With r2SCAN meta-GGA, we obtain for an In atom (bonded to 5 O; to 6 O without the defect; 2.09 Å from the defect) at an O vacancy (charge 0; the missing O was bonded to 2 In and 2 Ga; nearest metals In at 1.8 Å, Ga at 1.8 Å, In at 2.1 Å, Ga at 2.3 Å and Ga at 3.7 Å) in amorphous InGaO_x (In/Ga = 2/1) (remark: not checked against measurements; a learned potential made the glass; with the core hole its sign may differ) an initial-state indium 1s core-electron binding energy minus its mean value in the film without defects of 0.12 eV and an initial-state In 1s core-level shift (CLS) from the same atom's binding energy in the pristine structure of 0.29 eV.

Calculations on an In atom (bonded to 5 O; 3.09 Å from the defect) at interstitial H (charge +1; as a hydroxyl; nearest metals In at 2.5 Å, Ga at 2.7 Å, In at 2.7 Å, In at 2.8 Å and Ga at 2.9 Å) in amorphous InGaO_x (In/Ga = 1/1) with r2SCAN meta-GGA (remark: not checked against measurements; a learned potential made the glass; without the cell's charged background, about 0.2 eV higher per unit of positive charge; with the core hole its sign may differ) yield an initial-state indium 1s core-electron binding energy minus its mean value in the film without defects of 0.40 eV and an initial-state In 1s core-level shift (CLS) from the same atom's binding energy in the pristine structure of 0.03 eV.

With r2SCAN meta-GGA, we obtain for an In atom (bonded to 5 O; 3.08 Å from the defect) at interstitial H (charge -1; as H on metal; nearest metals Zn at 1.8 Å, In at 1.9 Å, Ga at 2.9 Å, Zn at 2.9 Å and In at 3.1 Å) in amorphous In-Ga-Zn oxide (In:Ga:Zn = 1:4:1) (remark: not checked against measurements; a learned potential made the glass; usually not the lowest form at this charge; without the cell's charged background, about 0.2 eV higher per unit of positive charge; with the core hole its sign may differ) an initial-state indium 1s core-electron binding energy minus its mean value in the film without defects of 0.28 eV and an initial-state In 1s core-level shift (CLS) from the same atom's binding energy in the pristine structure of -0.01 eV.

Calculations on an In atom (bonded to 5 O; 3.54 Å from the defect) at interstitial H (charge -1; as a hydroxyl; nearest metals Ga at 2.3 Å, Ga at 2.7 Å, Ga at 2.7 Å, Ga at 2.7 Å and In at 2.8 Å) in amorphous In-Ga oxide (In:Ga = 1:5) with r2SCAN meta-GGA (remark: not checked against measurements; a learned potential made the glass; metals trap two of the electrons, and in HSE06 such forms are almost never as stable as charge +1; includes a lasting rearrangement of the glass; without the cell's charged background, about 0.2 eV higher per unit of positive charge; with the core hole its sign may differ) yield an initial-state indium 1s core-electron binding energy minus its mean value in the film without defects of 0.00 eV and an initial-state In 1s core-level shift (CLS) from the same atom's binding energy in the pristine structure of 0.10 eV.

With r2SCAN meta-GGA, we obtain for an In atom (bonded to 6 O; to 5 O without the defect; 2.47 Å from the defect) at an O vacancy holding two H (charge +2; as one H on metal and a hydroxyl; the missing O was bonded to 1 In and 2 Ga; nearest metals Ga at 1.9 Å, In at 2.2 Å, Ga at 2.5 Å, Ga at 2.8 Å and Ga at 3.6 Å) in amorphous InGaO_x (In/Ga = 1/2) (remark: not checked against measurements; a learned potential made the glass; without the cell's charged background, about 0.2 eV higher per unit of positive charge; with the core hole its sign may differ) an initial-state indium 1s core-electron binding energy minus its mean value in the film without defects of 0.22 eV and an initial-state In 1s core-level shift (CLS) from the same atom's binding energy in the pristine structure of 0.21 eV.

Calculations on an In atom (bonded to 5 O; 3.42 Å from the defect) at an O vacancy (charge +2; the missing O was bonded to 2 In and 2 Zn; nearest metals Zn at 2.1 Å, Zn at 2.5 Å, In at 2.5 Å, Zn at 2.9 Å and In at 2.9 Å) in amorphous In-Zn oxide (In:Zn = 1:3) with r2SCAN meta-GGA (remark: not checked against measurements; a learned potential made the glass; includes a lasting rearrangement of the glass; without the cell's charged background, about 0.2 eV higher per unit of positive charge; with the core hole its sign may differ) yield an initial-state indium 1s core-electron binding energy minus its mean value in the film without defects of -0.02 eV and an initial-state In 1s core-level shift (CLS) from the same atom's binding energy in the pristine structure of 0.00 eV.

Calculations on an In atom (bonded to 6 O; 3.50 Å from the defect) at an O vacancy (charge +2; the missing O was bonded to 3 In and 1 Zn; nearest metals In at 2.2 Å, In at 2.3 Å, Zn at 2.7 Å, In at 2.7 Å and In at 3.4 Å) in amorphous InZnO_x (In/Zn = 5/1) with r2SCAN meta-GGA (remark: not checked against measurements; a learned potential made the glass; without the cell's charged background, about 0.2 eV higher per unit of positive charge; with the core hole its sign may differ) yield an initial-state indium 1s core-electron binding energy minus its mean value in the film without defects of -0.12 eV and an initial-state In 1s core-level shift (CLS) from the same atom's binding energy in the pristine structure of -0.04 eV.

Calculations on an In atom (bonded to 5 O; 2.28 Å from the defect) at an O vacancy (charge +2; the missing O was bonded to 4 In; nearest metals In at 2.3 Å, In at 2.5 Å, In at 2.7 Å, In at 2.8 Å and Zn at 3.1 Å) in amorphous InZnO_x (In/Zn = 1/1) with r2SCAN meta-GGA (remark: not checked against measurements; a learned potential made the glass; includes a lasting rearrangement of the glass; without the cell's charged background, about 0.2 eV higher per unit of positive charge; with the core hole its sign may differ) yield an initial-state indium 1s core-electron binding energy minus its mean value in the film without defects of 0.32 eV and an initial-state In 1s core-level shift (CLS) from the same atom's binding energy in the pristine structure of 0.18 eV.

With r2SCAN meta-GGA, we obtain for an In atom (bonded to 6 O; 3.74 Å from the defect) at an O vacancy (charge +2; the missing O was bonded to 4 In; nearest metals In at 2.1 Å, In at 2.3 Å, In at 2.6 Å, In at 2.7 Å and In at 3.3 Å) in In2O3 in the amorphous phase (remark: not checked against measurements; a learned potential made the glass; without the cell's charged background, about 0.2 eV higher per unit of positive charge; with the core hole its sign may differ) an initial-state indium 1s core-electron binding energy minus its mean value in the film without defects of 0.17 eV and an initial-state In 1s core-level shift (CLS) from the same atom's binding energy in the pristine structure of 0.11 eV.

Calculations on an In atom (neighbours O at 2.08, 2.10, 2.14, 2.27 and 2.36 Å; nearest metal Zn at 3.00 Å) in amorphous multicomponent oxide with In, Ga and Zn cations in a mole ratio of 1:3:6 (melt-quench model no. 6, without defects) with r2SCAN meta-GGA (remark: not checked against measurements; a learned potential made the glass) yield an initial-state indium 1s core-electron binding energy minus its mean value in the film without defects of 0.45 eV.

Calculations on an In atom (bonded to 6 O; 3.59 Å from the defect) at an O vacancy (charge 0; the missing O was bonded to 1 In, 2 Ga and 1 Zn; nearest metals Ga at 1.8 Å, In at 1.8 Å, Zn at 2.5 Å, Ga at 2.5 Å and Ga at 3.5 Å) in amorphous multicomponent oxide with In, Ga and Zn cations in a mole ratio of 3:2:1 with r2SCAN meta-GGA (remark: not checked against measurements; a learned potential made the glass; with the core hole its sign may differ) yield an initial-state indium 1s core-electron binding energy minus its mean value in the film without defects of 0.32 eV and an initial-state In 1s core-level shift (CLS) from the same atom's binding energy in the pristine structure of 0.14 eV.

With r2SCAN meta-GGA, we obtain for an In atom (bonded to 6 O; 3.69 Å from the defect) at interstitial H (charge -1; as H on metal; nearest metals Ga at 1.6 Å, Zn at 2.2 Å, Zn at 2.6 Å, Ga at 3.1 Å and Ga at 3.2 Å) in amorphous multicomponent oxide with In, Ga and Zn cations in a mole ratio of 1:2:1 (remark: not checked against measurements; a learned potential made the glass; usually not the lowest form at this charge; includes a lasting rearrangement of the glass; without the cell's charged background, about 0.2 eV higher per unit of positive charge; with the core hole its sign may differ) an initial-state indium 1s core-electron binding energy minus its mean value in the film without defects of 0.43 eV and an initial-state In 1s core-level shift (CLS) from the same atom's binding energy in the pristine structure of 0.58 eV.

Calculations on an In atom (bonded to 5 O; 2.78 Å from the defect) at an O vacancy with one H 2.7 Å away (charge -1; as H on metal; the missing O was bonded to 1 In, 1 Ga and 1 Zn; the metals nearest to the vacant site are Zn at 1.8 Å, In at 1.8 Å, In at 2.8 Å, In at 2.9 Å and Ga at 3.1 Å) in amorphous multicomponent oxide with In, Ga and Zn cations in a mole ratio of 4:2:3 with r2SCAN meta-GGA (remark: not checked against measurements; a learned potential made the glass; metals trap two of the electrons, and in HSE06 such forms are almost never as stable as charge +1; without the cell's charged background, about 0.2 eV higher per unit of positive charge; with the core hole its sign may differ) yield an initial-state indium 1s core-electron binding energy minus its mean value in the film without defects of 0.26 eV and an initial-state In 1s core-level shift (CLS) from the same atom's binding energy in the pristine structure of 0.30 eV.

With r2SCAN meta-GGA, we obtain for an In atom (bonded to 5 O; 3.67 Å from the defect) at an O vacancy with one H 2.7 Å away (charge -1; as H on metal; the missing O was bonded to 3 In and 1 Zn; the metals nearest to the vacant site are In at 1.5 Å, In at 2.1 Å, Zn at 2.2 Å, In at 2.4 Å and In at 3.7 Å) in amorphous InZnO_x (In/Zn = 2/1) (remark: not checked against measurements; a learned potential made the glass; it may ionize in a larger cell; metals trap two of the electrons, and in HSE06 such forms are almost never as stable as charge +1; without the cell's charged background, about 0.2 eV higher per unit of positive charge; with the core hole its sign may differ) an initial-state indium 1s core-electron binding energy minus its mean value in the film without defects of -0.18 eV and an initial-state In 1s core-level shift (CLS) from the same atom's binding energy in the pristine structure of 0.03 eV.

Calculations on an In atom (bonded to 6 O; 3.93 Å from the defect) at an O vacancy (charge +2; the missing O was bonded to 3 In and 1 Ga; nearest metals In at 2.0 Å, In at 2.0 Å, Ga at 2.2 Å, In at 2.6 Å and Ga at 3.7 Å) in amorphous InGaO_x (In/Ga = 3/1) with r2SCAN meta-GGA (remark: not checked against measurements; a learned potential made the glass; without the cell's charged background, about 0.2 eV higher per unit of positive charge; with the core hole its sign may differ) yield an initial-state indium 1s core-electron binding energy minus its mean value in the film without defects of 0.03 eV and an initial-state In 1s core-level shift (CLS) from the same atom's binding energy in the pristine structure of 0.06 eV.

Calculations on an In atom (with a share of the trapped electrons; neighbours O at 2.16, 2.18, 2.30 and 2.50 Å; nearest metal Ga at 2.78 Å; 3.07 Å from the defect) at an O vacancy holding one H (charge -1; as H on metal; the missing O was bonded to 3 In; nearest metals In at 2.0 Å, In at 2.1 Å, In at 2.3 Å, In at 3.1 Å and In at 3.3 Å) in amorphous multicomponent oxide with In, Ga and Zn cations in a mole ratio of 4:1:1 with r2SCAN meta-GGA (remark: not checked against measurements; a learned potential made the glass; metals trap two of the electrons, and in HSE06 such forms are almost never as stable as charge +1; includes a lasting rearrangement of the glass; without the cell's charged background, about 0.2 eV higher per unit of positive charge; with the core hole its sign may differ) yield an initial-state indium 1s core-electron binding energy minus its mean value in the film without defects of 0.58 eV and an initial-state In 1s core-level shift (CLS) from the same atom's binding energy in the pristine structure of 0.13 eV.

Calculations on an In atom (bonded to 5 O; 3.88 Å from the defect) at interstitial H (charge +1; as a hydroxyl; nearest metals Zn at 2.3 Å, In at 2.6 Å, Ga at 2.8 Å, Zn at 2.9 Å and Ga at 2.9 Å) in amorphous multicomponent oxide with In, Ga and Zn cations in a mole ratio of 1:3:2 with r2SCAN meta-GGA (remark: not checked against measurements; a learned potential made the glass; includes a lasting rearrangement of the glass; without the cell's charged background, about 0.2 eV higher per unit of positive charge; with the core hole its sign may differ) yield an initial-state indium 1s core-electron binding energy minus its mean value in the film without defects of 0.19 eV and an initial-state In 1s core-level shift (CLS) from the same atom's binding energy in the pristine structure of 0.10 eV.

With r2SCAN meta-GGA, we obtain for an In atom (neighbours O at 2.07, 2.16, 2.18, 2.21, 2.44 and 2.47 Å; nearest metal Zn at 3.05 Å) in amorphous InZnO_x (In/Zn = 1/2) (melt-quench model no. 3, without defects) (remark: not checked against measurements; a learned potential made the glass) an initial-state indium 1s core-electron binding energy minus its mean value in the film without defects of 0.14 eV.